According to optB88-vdW, PtAg3 (P2/m) has an average DOS within approximately ±0.2 eV of the Fermi level of 0.334 states/eV per atom and an average Fermi velocity of 8.277 10⁵ m/s.
At the SevenNet-0 (machine-learned potential) level, In2Au2O3S3 (C2) shows a formation energy of -0.52 eV/atom.
According to WC, PbHgTe2 (R-3m) (at 4 GPa) has an average DOS within approximately ±0.2 eV of the Fermi level of 0.349 states/eV per atom and an average Fermi velocity of 7.414 10⁵ m/s.
At the r²SCAN level, HfTi4N5 (I4/m) (+3% uniaxial strain along [001]) shows a volume per atom of 10.2 Å3/atom.